DFT results

| formula | space group | method | yttrium 4d density of states at the Fermi energy per eV per yttrium atom | ruthenium 4d density of states at the Fermi energy per eV per ruthenium atom | gold 5d density of states at the Fermi energy per eV per gold atom | carbon 2p density of states at the Fermi energy per eV per carbon atom |
|---|---|---|---|---|---|---|
| tetragonal AuCRuY2 | P4/mmm | r²SCAN | 0.47 | 0.59 | 0.097 | 0.18 |